First-principles data

| Formula | Space group | Case | Theory | Remark | Mean density of states in a window of roughly ±0.4 eV centred on EF [states/eV per atom] |
|---|---|---|---|---|---|
| N2NbV | P-6m2 | Zr-on-Nb substitution, with 25% zirconium | GGA-PBE | doubtful | 0.306 |
| C3Ge2Si4Sn | Cm | B-on-Si substitution (site 4 of 4), site fraction 1/12 | PBE+D3(BJ) | - | 0.114 |